First-principles data

## Hf1 Nb1 Se4, two-dimensional (2D) nanosheet, ε_yy = +1%, other strain components zero, y in-plane and ⊥ shortest lattice vector
WC results
energy relative to the unstrained cell: 0.950 meV/atom
uniaxial stress, positive in tension: 0.769 N/m